{"compound": "SiH₂SiH₂* on NiSi(010) (Ni/Si termination, cell with b < a < c)", "method": "rev-vdW-DF2", "remark": "some starts fell apart, so it may be short-lived", "net Bader charge on the adsorbate [e]": 0.03, "work function change on adsorption (one adsorbate per 1.16 nm²) [eV]": -0.18, "highest harmonic wavenumber of the adsorbate [cm-1]": 2120}
{"compound": "adsorbed SiH on Cu(111)", "method": "rev-vdW-DF2", "net Bader charge on the adsorbate [e]": 0.27, "work function change on adsorption (one adsorbate per 0.9 nm²) [eV]": -0.14, "highest harmonic wavenumber of the adsorbate [cm-1]": 2086}